VSn2TaTe2Se6 (Pm)
functional: HSE06+D3(BJ)
computed bandgap: 0.00 eV

La2Ag3InAl4 (No. 115)
functional: r²SCAN
lattice parameter along the a axis: 4.453 Å
unit cell dimension c: 11.02 Å

KSn2Se4 (P1)
functional: HSE06
computed max. energy gap near EF: 2.027 eV
computed HOMO-LUMO gap: 2.027 eV

(11-20) RbCrF6 surface (No. 148), 11.3 Å thin film
functional: rMS-RPBEl
net magnetization: 0.12 μB/atom

Pt2BiSe3 (No. 166), Pb_Bi, 1 out of 4
functional: r²SCAN
remark: doubtful: it includes the strain energy of another functional's geometry
substitution energy E_sub: -0.47 eV

(110) Ir2ZnGa surface (No. 123), 6.4 Å thin film
functional: TM
remark: doubtful: it includes the strain energy of another functional's geometry
surface formation energy: 2.34 J/m^2

BaAg2GeSeS3 (No. 8)
functional: r²SCAN
electron effective mass: 0.21 mₑ

BeHgGeSe4 (No. 82), Sb_Ge, 1 out of 5
functional: r²SCAN
net spin magnetisation per cell: 0.926 μ_B
largest on-site spin moment: 0.114 μ_B

Cs2Al2P2S (No. 12), neutral P_S, 35-site supercell, all Δμ = 0 relative to the elemental phases
functional: AM05
remark: doubtful: it includes the strain energy of another functional's geometry
formation energy: 2.65 eV

Nb2RuAl3 (No. 194)
functional: HSE06
computed bandgap: 0.00 eV

(101) Ag2HgI4 surface (No. 121), 5.7 Å thin film
functional: GAM
ionisation energy: 5.93 eV

Sr4Sn2Bi5 (P2/m), (001) surface, 9.9 Å film
functional: MACE-MPA-0 (machine-learned potential)
surface formation energy: 0.38 J/m^2